First-principles data

Pb2InNpCl8 (space group P2/m) was studied in r2SCAN+rVV10, where its mean atomic volume equals 31.7 A^3/atom.
Within r2SCAN+U+rVV10, CsZn2MnI8 (space group R-3) is found to have a mean atomic volume of 37.2 A^3/atom.
Within r2SCAN, Zr6Cu16Al7 (space group Fm-3m) is found to have a mean atomic volume of 14.4 A^3/atom.
Within r2SCAN+rVV10, NaTlPo (space group P4/nmm) is found to have a mean atomic volume of 33.4 A^3/atom.